SCAN+rVV10 run on HfPtSi (hafnium platinum silicide) in F-43m, cubic finished: energy of formation = -1.27 eV/atom